DFT results

We ran r²SCAN on Ta5NbMo6 (Immm) and found that its electronic DOS in a window of about ±0.4 eV centered on the Fermi energy is 0.730 states/eV per atom.
When cubic Cu6MoO8 (Pm-3) (-3.6% uniaxial strain along [110]) is calculated with PBEsol, the electronic DOS in a window of about ±0.4 eV centered on the Fermi energy is 0.716 states/eV per atom, the energy difference ΔE with respect to the unstrained lattice is 1.698 meV atom⁻¹ and the applied uniaxial stress (σ > 0 for tension) is -1.310 GPa.
When rhombohedral Mo3Se8Zr (R-3m) is calculated with HSE06, the electronic DOS in a window of about ±0.4 eV centered on the Fermi energy is 0.402 states/eV per atom.
When tetragonal FeOs3Ta12 (I4/mmm) is calculated with r²SCAN, the electronic DOS in a window of about ±0.4 eV centered on the Fermi energy is 0.548 states/eV per atom, the spin polarization around the Fermi energy is 14.51 % and the largest on-site spin moment is 1.885 μB.
We ran r²SCAN on rhombohedral AlAs4Ga6N3 (R3m) (on the lattice of In6AlN3As4) and found that its electronic DOS in a window of about ±0.4 eV centered on the Fermi energy is 0.353 states/eV per atom.
When orthorhombic AgCuGeHgSe4 (Ama2) (+2.4% uniaxial strain along [100]) is calculated with r²SCAN, the electronic DOS in a window of about ±0.4 eV centered on the Fermi energy is 0.417 states/eV per atom, the energy difference ΔE with respect to the unstrained lattice is 1.689 meV atom⁻¹ and the applied uniaxial stress (σ > 0 for tension) is 0.971 GPa.
We ran PBEsol on rhombohedral Ba3Cr2O8 (barium chromate(V)) (R-3m) (+2.25% biaxial strain in the (10-10) plane) and found that its electronic DOS in a window of about ±0.4 eV centered on the Fermi energy is 0.398 states/eV per atom, its spin polarization around the Fermi energy is 97.99 %, its largest on-site spin moment is 0.701 μB, its energy difference ΔE with respect to the unstrained lattice is 5.857 meV atom⁻¹ and its mean in-plane normal stress in the tension-positive convention is 2.589 GPa.
When tetragonal Ga2Se6Sr3 (I4/mmm) is calculated with TM, the electronic DOS in a window of about ±0.4 eV centered on the Fermi energy is 0.209 states/eV per atom.
When triclinic NiPdPt2Se8 (P-1) (on the lattice of Pt2NiPdS8) is calculated with SG4, the electronic DOS in a window of about ±0.4 eV centered on the Fermi energy is 0.414 states/eV per atom.
We ran r²SCAN on Co7NiGe4 (C2/m) and found that its electronic DOS in a window of about ±0.4 eV centered on the Fermi energy is 0.774 states/eV per atom, its spin polarization around the Fermi energy is -38.12 % and its largest on-site spin moment is 1.631 μB.
We ran r²SCAN on cubic Hf4Ir4Mo3WZr4 (P-43m) (+3% biaxial strain in the (001) plane, other dimensions held) and found that its electronic DOS in a window of about ±0.4 eV centered on the Fermi energy is 0.850 states/eV per atom, its energy difference ΔE with respect to the unstrained lattice is 42.69 meV atom⁻¹ and its mean in-plane normal stress in the tension-positive convention is 12.01 GPa.
We ran GAM on tetragonal AgAuCo4Y6 (I4/mmm) and found that its electronic DOS in a window of about ±0.4 eV centered on the Fermi energy is 0.929 states/eV per atom, its spin polarization around the Fermi energy is -24.69 % and its largest on-site spin moment is 1.229 μB.
When monoclinic MnNi2RhSe8 (C2/m) is calculated with vdW-DF2 (remark: not the ground state), the electronic DOS in a window of about ±0.4 eV centered on the Fermi energy is 0.472 states/eV per atom, the spin polarization around the Fermi energy is -12.46 % and the largest on-site spin moment is 2.668 μB.
We ran rVV10 on trigonal Mo3S7SeV (P3m1) and found that its electronic DOS in a window of about ±0.4 eV centered on the Fermi energy is 0.148 states/eV per atom, its spin polarization around the Fermi energy is -35.55 %, its shear modulus (VRH average) is 32.58 GPa, its Hill Young's modulus EH is 81.60 GPa, its second-order elastic constant C11 is 191.5 GPa and its second-order elastic constant C12 is 52.34 GPa.
When rhombohedral Nb8TaZr3 (R3m) is calculated with GAM, the electronic DOS in a window of about ±0.4 eV centered on the Fermi energy is 1.694 states/eV per atom.
When cubic PdSbSe (P213) is calculated with PBEsol, the electronic DOS in a window of about ±0.4 eV centered on the Fermi energy is 0.407 states/eV per atom.